compound	system	theory	remark	result
[TiO(C2H3O2)(H2O)4]+ in aqueous media	pentagonal bipyramidal, singlet, ligand bound by 2 carboxyl O; ligand, in any protonation state: acetate	ωB97M-V/SMD//B3LYP-D4 with 12 explicit outer waters	-	total intrinsic atomic orbital charge on the outer waters 0.41 e
SiHN(CH3)2 adsorbate on the Ni/Si-terminated NiSi(111) facet	-	optB88-vdW//rev-vdW-DF2	the same calculation in rev-vdW-DF2 missed its lab check	formation energy (against CH4(g), NH3(g), SiH4(g) and H2(g)) 0.10 eV
hydroxylated anatase TiO2(001), with 4.7 terminal OH per nm², after adsorbing 3.1 HCl per nm²	removal of one surface atom as H2O(g), 1.28 nm² cell	RPBE//r²SCAN+rVV10	not checked against measurements; an upper bound	removal energy (at the easiest site found, with any ligands taken from the surface) 0.69 eV
Ni(dmap)2 adsorbed on Ni(111)	dmap: 1-dimethylamino-2-propoxide	detailed balance with unit sticking on r²SCAN+rVV10//rev-vdW-DF2	the same calculation in rev-vdW-DF2 missed its lab check on binding energies	log10 of the desorption rate constant in s⁻¹ (200 °C) -13.4; log10 of the desorption rate constant in s⁻¹ (300 °C) -7.9; log10 of the desorption rate constant in s⁻¹ (400 °C) -4.1
hydrogenated amorphous silicon carbonitride (a-SiCN:H, 21 at.% H, Si46N32C26H28 cell)	reaction Si-N + HF → Si-F + H-N of one molecule with one Si-N bond, reaction at the bond whose TS lies lowest of those examined	r²SCAN on r²SCAN+rVV10 geometries	barely checked against measurements; the glass is a bond-switching model; this glass's gap and easiest reactions may be those of defects; probably about 0.2 eV too low, to judge by coupled cluster on molecules	activation barrier (from the molecule's lowest state beside the bond) 0.26 eV
(Mg, Ge)-codoped w-GaN with Mg on 4.17% and Ge on 4.17% of cation sites	unstressed, disorder represented by a single Ga44Mg2Ge2N48 quasirandom cell	DFT (LDA)	not checked against measurements	static permittivity perpendicular to c (at fixed strain) 9.72; static permittivity along c (at fixed strain) 10.71
shorted thin-film capacitor of wurtzite-structured AlN(0001) with Ti-terminated TiC(111) as top and bottom electrodes	MFM stack with abrupt interfaces, single-domain FE of 8 cation layers, rock-salt-phase TiC strained to the FE lattice	PBEsol with a finer k-mesh on r²SCAN+rVV10 geometries	the same calculation in r2SCAN+rVV10 missed its lab check; includes any change in the interface's bonding	change in the electron barrier on polarization switching (pointing away from the electrode minus toward it) -0.73 eV
w-Al0.75Sc0.25N with 4.17% As on the anion sublattice	unstressed, disorder represented by a single Al36Sc12N46As2 quasirandom cell	DFT-PBEsol	the same calculation in r2SCAN+rVV10 missed its lab check	electromechanical coupling kt² 13.0 %
clean TiN(100) slab	Hf atom (bonded to 4 N, and to N of the surface) of intact adsorbed Hf(NMe2)4, coverage = 0.86/nm2	RPBE ΔSCF on r²SCAN+rVV10 geometries	not checked against measurements; less sure for a transition metal in a compound	core-level Hf 4f7/2 binding-energy shift (relative to Hf bonded to 4 N in gaseous Hf(NMe2)4, after adding the adsorbate-free surface's work function) -1.59 eV
gas-phase ligand exchange Nb((CH3)3CN)(N(CH3)2)3 + SiH2Cl2 → Nb((CH3)3CN)(N(CH3)2)2Cl + SiH2ClN(CH3)2	-	transition-state theory with Eckart tunneling on r²SCAN-D4//ωB97X-D3(BJ)	not checked against measurements; overstated, as the saddle lies below the reactants	log10 of the rate constant in cm³ molecule⁻¹ s⁻¹ (100 °C, high-pressure limit) -17.2; log10 of the rate constant in cm³ molecule⁻¹ s⁻¹ (200 °C, high-pressure limit) -17.0; log10 of the rate constant in cm³ molecule⁻¹ s⁻¹ (300 °C, high-pressure limit) -16.8; log10 of the rate constant in cm³ molecule⁻¹ s⁻¹ (400 °C, high-pressure limit) -16.7
a-SiO2 (4.1 OH/nm²)	etch step (*O)3SiF + HCOOH(g) → (*O)2SiF(OCHO) + *OH (HCOOH breaking the Si-O back bond), 1.45 nm² slab cell, reaction at the Si with starting bonds of 1.59 Å to F and 1.60, 1.61 and 1.63 Å to O, of which the 1.63 Å one is cleaved	RPBE//r²SCAN+rVV10	not checked against measurements; one patch of a glass that a learned potential made; one site of one small amorphous model; the reference surface relaxed to a lower form; the surface is metastable, as it has a lower form	adsorption energy before reaction (negative if bound) -0.05 eV; reaction energy (from the separated reactants to the product) -0.49 eV; reaction energy (from the separated reactants to the product, at the best site found) -0.67 eV
gas-phase dissociation CH2(SiMe3)2⁺ → CH2SiMe3⁺ (rearranged) + SiMe3	parent molecule: bis(trimethylsilyl)methane	ωB97M-V//ωB97X-D3(BJ)	not checked against measurements	dissociation energy at 0 K 1.65 eV
loss of one H atom from adsorbed CH3CCCCH3 to the Al/Rh-terminated RhAl(110) surface, leaving CH3CCCCH2* and H*	-	optB88-vdW//rev-vdW-DF2	the same calculation in rev-vdW-DF2 missed its lab check	activation barrier from the adsorbed reactant 0.82 eV
AlN, layered hexagonal, buckling suppressed by constraint, cation-site dopants Ca (16.7%) and Ti (16.7%)	unstressed, disorder represented by a single Al32Ca8Ti8N48 quasirandom cell	HSE06 on r²SCAN+rVV10 geometries	this method missed its lab check	theoretical band gap (counting any defect levels) 1.5 eV
gas-phase dissociative ionization e⁻ + SiH2Et2 → SiHEt2⁺ + H + 2 e⁻	-	CCSD(T)//ωB97X-D3(BJ)	not checked against measurements	thermochemical threshold energy at 0 K 10.51 eV
TiO2:Ge (rutile, 6 Ge_Ti in 8 f.u.)	a single unstressed quasi-random cell	DFT-PBEsol	not checked against measurements	energy relative to 0.25 rutile TiO2 + 0.75 rutile GeO2 68.3 meV per formula unit
the reaction Si3H8* + F* → SiH3SiH2SiH2* + HF* on Si-terminated MnP-type RhSi(011) (axes b < a < c)	-	RPBE//rev-vdW-DF2	only an estimate, as no saddle converged	activation barrier from the separately adsorbed reactants 1.50 eV
reaction Ir(MeCp)(chd)* + O* → Ir(MeCp)* + cyclo[CH(O)CHCH2CH2CHCH]* on Ir(111) precovered with 7.4 O per nm²	1.61 nm² cell, chd: 1,3-cyclohexadiene	harmonic transition-state theory on RPBE//rev-vdW-DF2	an adsorbed state may be short-lived; the path may rise further; only an estimate, as no saddle converged; may be too fast, as any rise to the separated fragments isn't counted	log10 of the forward rate constant in s⁻¹ (200 °C, per site at unit coverages) -5.1; log10 of the forward rate constant in s⁻¹ (300 °C, per site at unit coverages) -2.0; log10 of the forward rate constant in s⁻¹ (400 °C, per site at unit coverages) 0.3
2H-tungsten(IV) sulfide	Al incorporated on the W sublattice, growth conditions chosen to minimise the dopant's formation energy, chemical potentials of -3.15 eV (Al) and -2.74 eV (W) referenced to the elements	r²SCAN+rVV10 with HSE06 band edges	a lower state may be missing; not checked against measurements	formation energy with Fermi level at valence band top (charge 0) 3.40 eV; formation energy with Fermi level at valence band top (charge -1) 3.78 eV; formation energy with Fermi level in mid gap 2.99 eV
N2H4(ad) → 2 NH2(ad) on Mo(110) (NH precoverage: 12.5 nm⁻²)	1.12 nm² surface supercell	RPBE//rev-vdW-DF2	not checked against measurements	reaction energy (each species adsorbed separately) -2.04 eV
F at the Σ5 (210)[001] symmetric tilt grain boundary in fcc Cu	1.17 solute atoms per nm²	RPBE	the same calculation in r2SCAN missed its lab check	segregation energy from its most stable site in bulk Cu (negative if bound) (most stable site) -0.97 eV
zinc-blende carborundum	La incorporated on the Si sublattice, q = -1, defect density 1×10²⁰ cm⁻³, without phonon-carrier scattering	PBEsol (partly with r²SCAN force constants) + T-matrix and Boltzmann transport	the same calculation in r2SCAN missed its lab check on dopants that give free carriers; the defect's scattering is probably a little low; from a small supercell, whose images affect the defect strongly	mean phonon-defect scattering rate (2 THz) 7.2 ns⁻¹; mean phonon-defect scattering rate (3 THz) 1100 ns⁻¹; mean phonon-defect scattering rate (4 THz) 110 ns⁻¹; mean phonon-defect scattering rate (6 THz) 68 ns⁻¹; mean phonon-defect scattering rate (8 THz) 110 ns⁻¹; mean phonon-defect scattering rate (12 THz) 89 ns⁻¹
isolated neutral Ga–Sb diatomic system	μ < 0 if Sb is δ−, lowest-energy electronic solution found	scalar-relativistic r²SCAN	-	dipole moment (1.3 Å apart) -0.40 D; dipole moment (1.4 Å apart) -0.62 D; dipole moment (1.5 Å apart) -0.83 D; dipole moment (1.6 Å apart) -1.03 D; dipole moment (1.8 Å apart) -1.38 D; dipole moment (2 Å apart) -1.67 D
monoclinic Hf0.25Zr0.75O2 (P21/c)	unstressed, disorder represented by a single Zr24Hf8O64 quasirandom cell	DFT-HSE06	-	shortest edge of the pseudocubic cell 5.144 Å; middle edge of the pseudocubic cell 5.191 Å; longest edge of the pseudocubic cell 5.318 Å